| compound | symmetry | system | method | remark | result |
|---|---|---|---|---|---|
| the reaction Al(CH3)Cl2* → AlCl2* + CH3* on Al-terminated RuAl(100) | - | - | rev-vdW-DF2 | - | aluminum-carbon distance in the activated complex (bond being broken) 2.53 Å; transition-state imaginary-mode wavenumber with immobile slab atoms, sign dropped 55 cm^-1; net QTAIM charge on the adsorbate in the transition state -1.53 e; zero-point energy correction to the forward activation energy -0.04 eV |
| EtSH adsorbed on a free monolayer of h-BN | - | molecularly adsorbed at 0.74 per nm² | r²SCAN+rVV10 | not checked against measurements | energy of adsorption, negative when adsorption is favorable -0.31 eV |
| bare W(110) versus amorphous Si2N2O with 1.7 NH2, 3.4 OH and 3.4 NH per nm² | - | initial uptake of tetrakis(dimethylamido)hafnium after the inhibitor aniline (100 Pa; a full layer wherever it stays), precursor pressure of 10 Pa | transition-state theory on r²SCAN+rVV10 (no better than guessing on published processes) | this method missed its lab check on sticking probabilities; first steps on ideal surfaces, not a film's selectivity; one patch of a glass that a learned potential made; the slab has a lower form; this approach missed its lab check on selectivity; uptake on W(110) is rough | log10 of the relative uptake rate on W(110) versus Si2N2O at 150 °C -3.8; log10 of the relative uptake rate on W(110) versus Si2N2O at 250 °C -4.1 |
| free-standing monolayer 1T-ZrS2 | - | - | r²SCAN+rVV10 | such values missed their lab check | vacuum-referenced valence band maximum -6.80 eV |
| Mo substituting for Ta in amorphous TaC | - | site-averaged | r2SCAN | a learned potential made the glass | QTAIM charge of Mo 0.94 e; atomic volume of Mo from Bader analysis 14.6 Å^3; m_Mo 0.0 Bohr magnetons; distance from Mo to its nearest neighbor 2.13 Å |
| a-Al2O3 (7.2 OH/nm²) | - | Mo(CO)6 adsorbed on a full inhibitor layer of 1-octanethiol (bound by OctSH + OH* → C8H17S* + H2O; 4.5 per nm²), less one molecule per cell,, surface cell area 1.11 nm², p = 10 Pa | transition-state theory on optB88-vdW//r²SCAN+rVV10 | not checked against measurements; one patch of a glass that a learned potential made; the slab has a lower form; with estimated vibrations | log10(equilibrium coverage) of the molecularly adsorbed species at 250 °C, as a fraction of sites and with reactions neglected -7.5 |
| an isolated pair of neutral Li and Kr atoms | - | lowest electronic state found, relative to the separate atoms | scalar-relativistic ωB97M-V | not checked against measurements | interaction energy ΔE_int at 0.1 Å 7567.5 eV; interaction energy ΔE_int at 0.125 Å 5254.7 eV; interaction energy ΔE_int at 0.15 Å 3806.9 eV; interaction energy ΔE_int at 0.2 Å 2182.7 eV; interaction energy ΔE_int at 0.25 Å 1378.1 eV; interaction energy ΔE_int at 0.3 Å 940.7 eV |
| O-site N dopant in amorphous InGaZnO (In/Ga/Zn = 4/1/1) | - | where the removed O had bonds to Ga (2.00 Å), Zn (2.07 Å) and In (2.27 and 2.30 Å) | DD-PBE0 | a learned potential made the glass; not checked against measurements, and a related check on crystals missed; one site in one model | ΔE_rxn of O vacancy filling (½N2 reference, charge +2 → -1, EF = EC, negative when favored) 1.39 eV |
| pseudomorphic Au on Al(110) | - | 3 monolayers | r²SCAN+rVV10 | - | vacuum level relative to the Fermi level 5.17 eV; nearest-neighbor distance from the first layer to substrate Al 2.64 Å; magnitude of the Hirshfeld spin population N↑ − N↓ per atom in the top layer 0.00 Bohr magnetons; d-band center (εd) of the topmost layer relative to EF -3.49 eV |
| Hf-doped rutile TiO2 (1 Hf replacing Ti in 8 formula units) | - | (110) epilayer, in-plane biaxial strain -2%, space group C2/m, rutile prototype axes a ≤ b, monodomain, strain clamped, T = 0 K | LDA | the same calculation in r2SCAN+rVV10 missed its lab check; for one orientation of the dopants; undoped rutile TiO2 comes out much too soft | large-signal out-of-plane permittivity over ±1 MV/cm 218; out-of-plane induced polarization at 1 MV/cm 19.17 μC/cm²; ESD (1 MV/cm, field normal to film) 6.40 J/cm³ |
| Au(100) surface carrying 8.9 adsorbed bromine atoms per nm², with no termination before adsorption | - | in-plane supercell area: 1.34 nm2 | r²SCAN+rVV10 | a rebuilt layer, which a real surface needn't reach | mean net atomic charge (Bader) of added Br with 2 Au neighbours -0.25 e; mean Br-Au bond distance for added Br coordinated to 2 Au 2.585 Å |
| L12 NbRu3 | Pm-3m | r2SCAN structure | LAK | - | resistivity–mean free path product, constant-λ approximation 4.92 ×10⁻¹⁶ Ω m² |
| otherwise H-covered Si(001)-2×1 with rebonded SB steps | - | reaction Si2H6(g) → Si2H5* + H* (dissociative adsorption) at the two atoms of the upper terrace's last dimer (bare Si and bare Si), 4.73 nm² cell | transition-state theory on rev-vdW-DF2//r²SCAN+rVV10 | r2SCAN+rVV10 missed its lab check on barriers; a bare dimer is flat rather than buckled in some state | log₁₀ of the first-order rate constant for reaction from the adsorbed state, in s⁻¹, at 800 °C 10.3; log₁₀ of the first-order rate constant for reaction from the adsorbed state, in s⁻¹, at 1000 °C 10.5 |
| dissociative ionization of gaseous NiHBr into NiH + Br⁺ + 2 e⁻ by electron impact | - | - | B2GP-PLYP-D3(BJ)//ωB97X-D3(BJ) | not checked against measurements; spin-contaminated | thermochemical threshold at 0 K 14.89 eV |
| hydrogenated amorphous SiCN with 21 atomic percent hydrogen (simulated as Si46N32C26H28) | - | reaction Si-H + H2O → Si-OH + H2 of one molecule with one Si-H bond, for one typical Si–H bond of length 1.46 Å, with Si bound to 1 H and 3 N and the departing H bound to 1 Si | transition-state theory on r²SCAN+rVV10 | not checked against measurements; the glass is a bond-switching model; other bonds change too; no tunnelling or back reaction | log₁₀(k0/s⁻¹) at 25 °C, with the zero-point term absorbed into the prefactor k0 15.1; log₁₀(k0/s⁻¹) at 400 °C, with the zero-point term absorbed into the prefactor k0 13.9; log₁₀(k0/s⁻¹) at 900 °C, with the zero-point term absorbed into the prefactor k0 13.6 |
| pseudomorphic Ni on Ru(0001) | - | - | rev-vdW-DF2 | the same calculation in r2SCAN+rVV10 missed its lab check on wetting; the program warned about an electronic state | Eb per atom at 1 ML vs. free atoms (positive = bound) 4.96 eV |
| a-In–Ga–Zn–O with cation ratio In:Ga:Zn = 2:1:1 | - | Zn atom (bonded to 4 O; 3.27 Å from the defect) at an O vacancy holding one H (charge -1; as H on metal; the missing O was bonded to 1 In and 2 Ga; nearest metals Ga at 1.8 Å, In at 2.1 Å, Ga at 2.7 Å, In at 3.2 Å and Zn at 3.3 Å) | LAK on r²SCAN geometries | such values missed their lab check; a learned potential made the glass; it may ionize in a larger cell; metals trap two of the electrons, and in HSE06 such forms are almost never as stable as charge +1; includes a lasting rearrangement of the glass | ⁶⁷Zn NMR quadrupolar coupling parameter C_Q 30.2 MHz |
| the gas-phase dissociative ionization e⁻ + Si(CH2Ph)F3 → SiF3⁺ + CH2Ph + 2 e⁻ | - | - | PBE0-D3(BJ)//ωB97X-D3(BJ) | not checked against measurements | thermochemical threshold at 0 K 12.83 eV |
| Si3N4 on the polar faces of Al0.25Ga0.75N | - | N atom (bonded to 1 H at 1.02 Å, 2 Si at 1.82 Å and 1 Ga at 2.01 Å; bonded to the added H; 1.2 Å into the amorphous Si3N4 from the interface at the metal face (0001) of Al0.25Ga0.75N) at interstitial H (charge +1; 1.5 Å into the amorphous Si3N4 from the interface at the metal face (0001) of Al0.25Ga0.75N) in a stack | r²SCAN ΔSCF on HSE06 geometries | atoms' shifts narrowly missed their lab check; one small model of the interface; includes this model's interface dipole | ΔBE(N 1s) vs. the interior average of defect-free Al0.25Ga0.75N 2.26 eV |
| the gas-phase dissociative ionization e⁻ + AsH2(OSiMe3) → AsH2 + OSiMe3⁺ (rearranged) + 2 e⁻ | - | - | CCSD(T)//ωB97X-D3(BJ) | not checked against measurements | thermochemical threshold at 0 K 9.51 eV |
| hcp zinc | - | single-crystalline, (11-20) top surface, in-plane current with I ⟂ [1-100], specularity parameter p = 0 at all surfaces | r²SCAN + a Boltzmann size-effect model | not checked against measurements | electrical resistivity at T = 295 K for a square cross-section interconnect line with 5 nm width 20.7 μΩ-cm; electrical resistivity at T = 295 K for a square cross-section interconnect line with 10 nm width 14.3 μΩ-cm; electrical resistivity at T = 295 K for a square cross-section interconnect line with 20 nm width 10.9 μΩ-cm |
| cubic indium phosphide | F-43m | zirconium dopant on an indium site, q = +1, defect density 1×10²⁰ cm⁻³, without phonon-carrier scattering | r²SCAN + T-matrix and Boltzmann transport | this method missed its lab check on dopants that give free carriers; the defect's scattering is probably a little low | mean defect-induced phonon scattering rate at 0.5 THz 0.063 ns⁻¹; mean defect-induced phonon scattering rate at 1 THz 1.5 ns⁻¹; mean defect-induced phonon scattering rate at 1.5 THz 13 ns⁻¹; mean defect-induced phonon scattering rate at 2 THz 34 ns⁻¹; mean defect-induced phonon scattering rate at 3 THz 46 ns⁻¹ |
| LuPt2Si | Pnma | r2SCAN structure, axes c < b < a | LAK + Boltzmann transport with a constant mean free path | the same calculation in r2SCAN missed its lab check | single-band carrier concentration at 295 K from the absolute value of the mean RH 1.94 ×10²² cm⁻³; Hall-effect mobility at 295 K per nm of carrier mean free path 1.46 cm²/(V s) |
| low-density amorphous InGaZnO4 (4.75 g/cm³) | - | O atom (bonded to 1 In and 2 Ga at 1.85 to 2.13 Å), quenched structure 3, no defects | r²SCAN with semicore states | such values missed their lab check; a learned potential made the glass | oxygen-17 quadrupolar coupling C_Q 5.11 MHz |